Formula & Case & Method & Remark & Result \\
\hline
non-crystalline In$_2$O$_3$ & O atom (bonded to 4 In; 3.03 Å from the defect) at an O vacancy holding one H (charge -1; as H on metal; the missing O was bonded to 3 In; nearest metals In at 2.1 Å, In at 2.4 Å, In at 2.5 Å, In at 3.2 Å and In at 3.6 Å) & DFT (r2SCAN) & not checked against measurements; a learned potential made the glass; it may ionize in a larger cell; metals trap two of the electrons, and in HSE06 such forms are almost never as stable as charge +1; includes a lasting rearrangement of the glass; without the cell's charged background, about 0.2 eV higher per unit of positive charge; with the core hole its sign may differ & initial-state O 1s binding-energy shift (relative to its element's mean in the defect-free film) -0.21 eV; initial-state O 1s binding-energy shift (relative to the same atom without the defect) -0.15 eV \\
non-crystalline Ga$_2$O$_3$ & O atom (bonded to 3 Ga; 2.66 Å from the defect) at an O vacancy holding one H (charge -1; as H on metal; the missing O was bonded to 4 Ga; nearest metals Ga at 1.2 Å, Ga at 1.5 Å, Ga at 3.2 Å, Ga at 3.4 Å and Ga at 3.4 Å) & DFT (r2SCAN) & not checked against measurements; a learned potential made the glass; metals trap two of the electrons, and in HSE06 such forms are almost never as stable as charge +1; without the cell's charged background, about 0.2 eV higher per unit of positive charge; with the core hole its sign may differ & initial-state O 1s binding-energy shift (relative to its element's mean in the defect-free film) 0.00 eV; initial-state O 1s binding-energy shift (relative to the same atom without the defect) 0.16 eV \\
a-In–Ga–Zn–O with cation ratio In:Ga:Zn = 2:3:1 & O atom (bonded to 3 In; 3.90 Å from the defect) at interstitial H (charge -1; as H on metal; nearest metals In at 1.8 Å, Ga at 1.8 Å, Zn at 2.8 Å, Ga at 3.0 Å and In at 3.1 Å) & DFT (r2SCAN) & not checked against measurements; a learned potential made the glass; usually not the lowest form at this charge; without the cell's charged background, about 0.2 eV higher per unit of positive charge; with the core hole its sign may differ & initial-state O 1s binding-energy shift (relative to its element's mean in the defect-free film) -0.46 eV; initial-state O 1s binding-energy shift (relative to the same atom without the defect) -0.02 eV \\
amorphous In-Ga oxide (In:Ga = 1:2) & O atom (bonded to 3 Ga; 3.10 Å from the defect) at interstitial H (charge +1; as a hydroxyl; nearest metals Ga at 2.5 Å, Ga at 2.6 Å, In at 2.7 Å, Ga at 2.7 Å and In at 2.9 Å) & DFT (r2SCAN) & not checked against measurements; a learned potential made the glass; includes a lasting rearrangement of the glass; without the cell's charged background, about 0.2 eV higher per unit of positive charge; with the core hole its sign may differ & initial-state O 1s binding-energy shift (relative to its element's mean in the defect-free film) 0.39 eV; initial-state O 1s binding-energy shift (relative to the same atom without the defect) 0.64 eV \\
InGaZnO$_4$ in a low-density amorphous state at 5.24 g/cm³ & O atom (bonded to 2 In and 2 Zn; 3.07 Å from the defect) at interstitial H (charge -1; as H on metal; nearest metals In at 1.7 Å, Ga at 2.7 Å, Zn at 3.0 Å, Zn at 3.3 Å and Ga at 3.5 Å) & DFT (r2SCAN) & not checked against measurements; a learned potential made the glass; usually not the lowest form at this charge; without the cell's charged background, about 0.2 eV higher per unit of positive charge; with the core hole its sign may differ & initial-state O 1s binding-energy shift (relative to its element's mean in the defect-free film) 0.28 eV; initial-state O 1s binding-energy shift (relative to the same atom without the defect) -0.22 eV \\
amorphous indium-gallium oxide (2:1 In:Ga) & O atom (bonded to 4 In; 3.92 Å from the defect) at an O vacancy holding one H (charge +1; as H on metal; the missing O was bonded to 2 In and 1 Ga; nearest metals In at 2.0 Å, In at 2.1 Å, Ga at 2.8 Å, In at 3.1 Å and Ga at 3.2 Å) & DFT (r2SCAN) & not checked against measurements; a learned potential made the glass; includes a lasting rearrangement of the glass; without the cell's charged background, about 0.2 eV higher per unit of positive charge; with the core hole its sign may differ & initial-state O 1s binding-energy shift (relative to its element's mean in the defect-free film) -0.15 eV; initial-state O 1s binding-energy shift (relative to the same atom without the defect) 0.04 eV \\
a-In–Ga–Zn–O with cation ratio In:Ga:Zn = 1:1:2 & O atom (bonded to 2 In and 2 Zn; to 2 In and 1 Zn without the defect; 2.89 Å from the defect) at an O vacancy (charge +2; the missing O was bonded to 2 In and 2 Zn; nearest metals Zn at 2.0 Å, In at 2.4 Å, In at 2.4 Å, Zn at 3.0 Å and Ga at 3.4 Å) & DFT (r2SCAN) & not checked against measurements; a learned potential made the glass; includes a lasting rearrangement of the glass; without the cell's charged background, about 0.2 eV higher per unit of positive charge; with the core hole its sign may differ & initial-state O 1s binding-energy shift (relative to its element's mean in the defect-free film) 0.20 eV; initial-state O 1s binding-energy shift (relative to the same atom without the defect) 0.82 eV \\
a-In–Ga–Zn–O with cation ratio In:Ga:Zn = 1:4:1 & O atom (bonded to 2 In and 2 Ga; 2.33 Å from the defect) at an O vacancy (charge +2; the missing O was bonded to 1 In and 2 Ga; nearest metals Ga at 2.4 Å, In at 2.5 Å, Ga at 2.9 Å, Ga at 2.9 Å and Ga at 3.3 Å) & DFT (r2SCAN) & not checked against measurements; a learned potential made the glass; without the cell's charged background, about 0.2 eV higher per unit of positive charge; with the core hole its sign may differ & initial-state O 1s binding-energy shift (relative to its element's mean in the defect-free film) 0.56 eV; initial-state O 1s binding-energy shift (relative to the same atom without the defect) 0.81 eV \\
amorphous SiO2 on β-Ga2O3(010) & model's only O atom bonded to two Si and one Ga in the amorphous SiO2 in a stack & PBEsol on HSE06 geometries & atoms' shifts narrowly missed their lab check; one small model of the interface; includes this model's interface dipole & initial-state O 1s binding-energy shift (relative to the mean line inside the β-Ga2O3) 1.31 eV \\
a-In–Ga–Zn–O with cation ratio In:Ga:Zn = 1:1:4 & O atom (of a hydroxyl; neighbours Zn at 2.02 Å (which has 4 O), Zn at 2.27 Å (5 O), In at 2.30 Å (6 O); H at 0.972 Å; 0.97 Å from the defect) at interstitial H (charge -1; as a hydroxyl; nearest metals Zn at 2.5 Å, In at 2.5 Å, Zn at 2.6 Å, Zn at 2.6 Å and In at 2.7 Å) & DFT (r2SCAN) & not checked against measurements; a learned potential made the glass; it may ionize in a larger cell; metals trap two of the electrons, and in HSE06 such forms are almost never as stable as charge +1; includes a lasting rearrangement of the glass; without the cell's charged background, about 0.2 eV higher per unit of positive charge; with the core hole its sign may differ & initial-state O 1s binding-energy shift (relative to its element's mean in the defect-free film) 0.39 eV; initial-state O 1s binding-energy shift (relative to the same atom without the defect) 0.68 eV \\
a-In–Ga–Zn–O with cation ratio In:Ga:Zn = 5:1:3 & O atom (bonded to 2 In and 1 Ga; 3.67 Å from the defect) at an O vacancy holding one H (charge -1; as H on metal; the missing O was bonded to 1 Ga and 2 Zn; nearest metals Zn at 2.0 Å, Zn at 2.0 Å, Ga at 2.1 Å, In at 2.6 Å and Ga at 3.3 Å) & DFT (r2SCAN) & not checked against measurements; a learned potential made the glass; metals trap two of the electrons, and in HSE06 such forms are almost never as stable as charge +1; without the cell's charged background, about 0.2 eV higher per unit of positive charge; with the core hole its sign may differ & initial-state O 1s binding-energy shift (relative to its element's mean in the defect-free film) -0.56 eV; initial-state O 1s binding-energy shift (relative to the same atom without the defect) 0.01 eV \\
a-In–Ga–Zn–O with cation ratio In:Ga:Zn = 1:3:2 & O atom (bonded to 2 Ga and 1 Zn; 3.01 Å from the defect) at an O vacancy holding one H (charge -1; as H on metal; the missing O was bonded to 1 In, 1 Ga and 1 Zn; nearest metals Zn at 1.8 Å, In at 2.3 Å, Ga at 2.8 Å, Zn at 3.2 Å and Ga at 3.5 Å) & DFT (r2SCAN) & not checked against measurements; a learned potential made the glass; metals trap two of the electrons, and in HSE06 such forms are almost never as stable as charge +1; includes a lasting rearrangement of the glass; without the cell's charged background, about 0.2 eV higher per unit of positive charge; with the core hole its sign may differ & initial-state O 1s binding-energy shift (relative to its element's mean in the defect-free film) 0.28 eV; initial-state O 1s binding-energy shift (relative to the same atom without the defect) 0.04 eV \\
a-In–Ga–Zn–O with cation ratio In:Ga:Zn = 2:1:1 & O atom (bonded to 4 In; 3.59 Å from the defect) at an O vacancy holding one H (charge +1; as H on metal; the missing O was bonded to 3 In and 1 Zn; nearest metals Zn at 1.9 Å, In at 2.2 Å, In at 2.4 Å, In at 2.6 Å and In at 3.5 Å) & DFT (r2SCAN) & not checked against measurements; a learned potential made the glass; without the cell's charged background, about 0.2 eV higher per unit of positive charge; with the core hole its sign may differ & initial-state O 1s binding-energy shift (relative to its element's mean in the defect-free film) 0.40 eV; initial-state O 1s binding-energy shift (relative to the same atom without the defect) 0.11 eV \\
amorphous In-Ga oxide (In:Ga = 1:1) & O atom (bonded to 1 In and 2 Ga; 2.81 Å from the defect) at an O vacancy holding one H (charge -1; as H on metal; the missing O was bonded to 2 In and 1 Ga; nearest metals In at 1.8 Å, In at 2.1 Å, Ga at 2.1 Å, In at 3.7 Å and Ga at 3.7 Å) & DFT (r2SCAN) & not checked against measurements; a learned potential made the glass; metals trap two of the electrons, and in HSE06 such forms are almost never as stable as charge +1; without the cell's charged background, about 0.2 eV higher per unit of positive charge; with the core hole its sign may differ & initial-state O 1s binding-energy shift (relative to its element's mean in the defect-free film) 0.30 eV; initial-state O 1s binding-energy shift (relative to the same atom without the defect) 0.06 eV \\
amorphous indium-gallium oxide (1:5 In:Ga) & O atom (bonded to 1 In and 2 Ga; 2.61 Å from the defect) at interstitial H (charge -1; as a hydroxyl; nearest metals Ga at 2.6 Å, Ga at 2.6 Å, In at 2.8 Å, Ga at 3.1 Å and Ga at 3.1 Å) & DFT (r2SCAN) & not checked against measurements; a learned potential made the glass; metals trap two of the electrons, and in HSE06 such forms are almost never as stable as charge +1; without the cell's charged background, about 0.2 eV higher per unit of positive charge; with the core hole its sign may differ & initial-state O 1s binding-energy shift (relative to its element's mean in the defect-free film) -0.05 eV; initial-state O 1s binding-energy shift (relative to the same atom without the defect) 0.20 eV \\
amorphous gallium-zinc oxide (1:5 Ga:Zn) & O atom (neighbours Ga at 1.79 Å (which has 4 O), Zn at 1.92 Å (3 O), Zn at 1.93 Å (4 O); 2.71 Å from the defect) at an O vacancy (charge 0; the missing O was bonded to 1 Ga and 2 Zn; nearest metals Ga at 1.6 Å, Zn at 1.6 Å, Zn at 1.7 Å, Zn at 3.2 Å and Ga at 3.3 Å) & DFT (r2SCAN) & not checked against measurements; a learned potential made the glass; with the core hole its sign may differ & initial-state O 1s binding-energy shift (relative to its element's mean in the defect-free film) 0.06 eV; initial-state O 1s binding-energy shift (relative to the same atom without the defect) 0.18 eV \\
amorphous indium-gallium oxide (3:1 In:Ga) & O atom (bonded to 2 In and 2 Ga; 3.31 Å from the defect) at interstitial H (charge -1; as H on metal; nearest metals In at 1.8 Å, In at 2.0 Å, Ga at 3.3 Å, Ga at 3.4 Å and Ga at 3.5 Å) & DFT (r2SCAN) & not checked against measurements; a learned potential made the glass; usually not the lowest form at this charge; includes a lasting rearrangement of the glass; without the cell's charged background, about 0.2 eV higher per unit of positive charge; with the core hole its sign may differ & initial-state O 1s binding-energy shift (relative to its element's mean in the defect-free film) 0.06 eV; initial-state O 1s binding-energy shift (relative to the same atom without the defect) -0.16 eV \\
amorphous In-Ga-Zn oxide (In:Ga:Zn = 3:1:2) & O atom (bonded to 2 In and 2 Zn; 3.12 Å from the defect) at interstitial H (charge +1; as a hydroxyl; nearest metals In at 2.6 Å, In at 2.7 Å, In at 2.8 Å, Ga at 2.8 Å and In at 2.9 Å) & DFT (r2SCAN) & not checked against measurements; a learned potential made the glass; without the cell's charged background, about 0.2 eV higher per unit of positive charge; with the core hole its sign may differ & initial-state O 1s binding-energy shift (relative to its element's mean in the defect-free film) 0.14 eV; initial-state O 1s binding-energy shift (relative to the same atom without the defect) 0.17 eV \\
amorphous indium-zinc oxide (1:1 In:Zn) & O atom (bonded to 1 In and 3 Zn; 3.68 Å from the defect) at interstitial H (charge +1; as a hydroxyl; nearest metals Zn at 2.2 Å, Zn at 2.3 Å, In at 2.4 Å, Zn at 2.8 Å and In at 2.9 Å) & DFT (r2SCAN) & not checked against measurements; a learned potential made the glass; without the cell's charged background, about 0.2 eV higher per unit of positive charge; with the core hole its sign may differ & initial-state O 1s binding-energy shift (relative to its element's mean in the defect-free film) 0.44 eV; initial-state O 1s binding-energy shift (relative to the same atom without the defect) 0.04 eV \\
a-In–Ga–Zn–O with cation ratio In:Ga:Zn = 3:1:1 & O atom (bonded to 3 In and 1 Zn; 3.98 Å from the defect) at interstitial H (charge +1; as a hydroxyl; nearest metals In at 2.4 Å, In at 2.8 Å, Zn at 2.8 Å, In at 2.8 Å and In at 2.9 Å) & DFT (r2SCAN) & not checked against measurements; a learned potential made the glass; without the cell's charged background, about 0.2 eV higher per unit of positive charge; with the core hole its sign may differ & initial-state O 1s binding-energy shift (relative to its element's mean in the defect-free film) -0.47 eV; initial-state O 1s binding-energy shift (relative to the same atom without the defect) 0.27 eV \\
amorphous indium-zinc oxide (1:5 In:Zn) & O atom (bonded to 1 In and 3 Zn; 3.96 Å from the defect) at an O vacancy holding one H (charge +1; as H on metal; the missing O was bonded to 4 Zn; nearest metals Zn at 1.8 Å, Zn at 1.8 Å, Zn at 2.4 Å, Zn at 2.9 Å and Zn at 3.1 Å) & DFT (r2SCAN) & not checked against measurements; a learned potential made the glass; without the cell's charged background, about 0.2 eV higher per unit of positive charge; with the core hole its sign may differ & initial-state O 1s binding-energy shift (relative to its element's mean in the defect-free film) -0.43 eV; initial-state O 1s binding-energy shift (relative to the same atom without the defect) -0.18 eV \\
a-In–Ga–Zn–O with cation ratio In:Ga:Zn = 1:2:1 & O atom (bonded to 3 Ga; 3.74 Å from the defect) at interstitial H (charge -1; as H on metal; nearest metals Ga at 1.6 Å, Zn at 2.1 Å, Ga at 2.7 Å, Ga at 3.1 Å and Ga at 3.2 Å) & DFT (r2SCAN) & not checked against measurements; a learned potential made the glass; usually not the lowest form at this charge; includes a lasting rearrangement of the glass; without the cell's charged background, about 0.2 eV higher per unit of positive charge; with the core hole its sign may differ & initial-state O 1s binding-energy shift (relative to its element's mean in the defect-free film) 0.75 eV; initial-state O 1s binding-energy shift (relative to the same atom without the defect) 0.01 eV \\
a-In–Ga–Zn–O with cation ratio In:Ga:Zn = 5:1:6 & O atom (bonded to 2 In and 2 Zn; 2.82 Å from the defect) at an O vacancy holding one H (charge +1; as H on metal; the missing O was bonded to 3 In; nearest metals In at 2.1 Å, In at 2.3 Å, In at 2.6 Å, In at 2.9 Å and In at 3.3 Å) & DFT (r2SCAN) & not checked against measurements; a learned potential made the glass; without the cell's charged background, about 0.2 eV higher per unit of positive charge; with the core hole its sign may differ & initial-state O 1s binding-energy shift (relative to its element's mean in the defect-free film) 0.04 eV; initial-state O 1s binding-energy shift (relative to the same atom without the defect) 0.03 eV \\
amorphous In-Ga-Zn oxide (In:Ga:Zn = 3:2:1) & O atom (bonded to 3 In and 1 Zn; 2.99 Å from the defect) at an O vacancy (charge +2; the missing O was bonded to 2 In and 1 Ga; nearest metals In at 2.2 Å, Ga at 2.3 Å, In at 2.6 Å, In at 3.0 Å and Ga at 3.4 Å) & DFT (r2SCAN) & not checked against measurements; a learned potential made the glass; without the cell's charged background, about 0.2 eV higher per unit of positive charge; with the core hole its sign may differ & initial-state O 1s binding-energy shift (relative to its element's mean in the defect-free film) 0.15 eV; initial-state O 1s binding-energy shift (relative to the same atom without the defect) 0.24 eV \\